Computed values

Ta$_{2}$Bi [P4/nmm, tetragonal] by rev-vdW-DF2 → net magnetic moment 0.00 μB/atom
FeRh$_{3}$Zn$_{2}$ [P-3m1, trigonal] by r²SCAN → net magnetic moment 0.00 μB/atom
Bi$_{4}$Cu$_{2}$O$_{4}$Te$_{3}$ [I4/mmm, tetragonal] by HSE06 → net magnetic moment 0.00 μB/atom
Zr$_{2}$TaW$_{2}$C$_{5}$ [P3m1, trigonal] by r²SCAN → net magnetic moment 0.00 μB/atom
Ba$_{2}$V$_{2}$O$_{7}$ [C2/m, monoclinic] by r2SCANh → net magnetic moment 0.00 μB/atom
CaMgBiI [P3m1, trigonal] by r2SCAN+rVV10 → net magnetic moment 0.00 μB/atom
SiB2O5 [Pna21] by r²SCAN → net magnetic moment 0.00 μB/atom
Li$_{4}$Pr$_{4}$OsMo$_{7}$O$_{32}$ [P1, triclinic] by r2SCANh (remark: 4f moments left out; the magnetic order is undecided) → net magnetic moment 0.04 μB/atom
RhTi$_{2}$Se$_{4}$ [C2/m, monoclinic] by r²SCAN → net magnetic moment 0.00 μB/atom
Cu$_{2}$Al$_{2}$TeS$_{3}$ [C2, monoclinic] by r²SCAN → net magnetic moment 0.00 μB/atom
RbLuZr$_{2}$O$_{6}$ [R-3, rhombohedral] by r²SCAN → net magnetic moment 0.00 μB/atom
HfS [Fm-3m, cubic] by r²SCAN → net magnetic moment 0.00 μB/atom
hexagonal Bi$_{2}$Ge$_{2}$Te$_{5}$ by rev-vdW-DF2 → net magnetic moment 0.00 μB/atom
vacancy-ordered double perovskite Rb$_{2}$PtI$_{6}$ by r²SCAN → net magnetic moment 0.00 μB/atom
Rb$_{3}$LaIrO$_{6}$ [R-3c, rhombohedral] by PBEsol → net magnetic moment 0.00 μB/atom
W₂TaScC₄ [Pnma] by r²SCAN → net magnetic moment 0.00 μB/atom